| compound | space group | system | functional | formation energy per atom [eV atom⁻¹] | lab value |
|---|---|---|---|---|---|
| Sr3GaN3 | P6_3/m | - | DFT (PBE) | -0.6 | - |
| Rb2AcSe2 | R-3m | - | r2SCAN+rVV10 | -1.6 | - |
| YTiGe | P4/nmm | - | r2SCAN meta-GGA | -0.8 | - |
| CsSr2ReO6 | P21 | - | r2SCAN meta-GGA | -2.5 | - |
| NbReO4 | I41md | - | r2SCAN meta-GGA | -2.2 | - |
| TaRu3B | Pm-3m | - | r2SCAN meta-GGA | -0.3 | - |
| Li2MgPd3In2 | Pm | - | r2SCAN+rVV10 | -0.5 | - |
| Hf2AsTe | R3m | - | r2SCAN meta-GGA | -0.8 | - |
| AsI3 | P6_3 | - | r2SCAN+D4 | -0.2 | AsI3 (D0_5, trigonal, R-3): formation enthalpy -58.2 kJ/mol, or -0.151 eV/atom (298 K) |
| ZnBeS2 | R3m | - | r2SCAN+rVV10 | -1.1 | - |
| Sr2Ni2GeP | Pnma | - | r2SCAN+rVV10 | -0.8 | - |
| Nb4B3C2 | Cmcm | - | r2SCAN meta-GGA | -0.8 | - |
| KScCl2F2 | P4/mmm | - | r2SCAN meta-GGA | -3.2 | - |
| Rb2UHfSe6 | Fm-3m | spin-unpolarized | r2SCAN+rVV10 | -1.4 | - |
| HfNF | Cc | - | r2SCAN meta-GGA | -2.7 | - |
| Al2CO | R-3m | - | r2SCAN meta-GGA | -1.3 | - |
| Tl2PtAs2S6 | P-3 | - | rev-vdW-DF2 | -0.3 | - |
| Li2SiTeO6 | C222_1 | - | r2SCAN+rVV10 | -2.1 | - |
| Zn(CN)2 | P-43m | - | r2SCANh | 0.2 | Zn(CN)2 (phase not stated): formation enthalpy 22.9 kcal/mol (single crystal, 298.15 K) |
| KScO2 | R-3m | - | HSE06 hybrid DFT | -2.9 | - |
| Be2PN3 | Cc | - | r2SCAN meta-GGA | -1.2 | - |
| SrCuTeF | P4/nmm | - | r2SCAN meta-GGA | -2.1 | - |
| TlSr2CoO5 | P4/mmm | - | r2SCAN+U | -2.0 | - |
| LuAgGa | P-62m | - | r2SCAN meta-GGA | -0.4 | - |
| Tl2MgSnSe4 | I-42m | - | r2SCAN+rVV10 | -0.7 | - |
| TaSe2Cl2 | C2/m | - | r2SCAN+rVV10 | -1.1 | - |
| Mn4VO5 | C2/m | - | r2SCAN+U | -2.0 | - |
| KYGeS4 | P2_1 | - | HSEsol | -1.4 | - |
| CsGaB2O5 | Fdd2 | - | r2SCAN+rVV10 | -2.4 | - |
| ScFe6Sn2Ge2 | R-3m | - | r2SCAN meta-GGA | -0.1 | - |
| rhombohedral LaGaO3 | R-3c | - | r2SCANh | -3.0 | - |
| RbCoBr3 | P63/mmc | - | r2SCAN+rVV10 | -1.2 | - |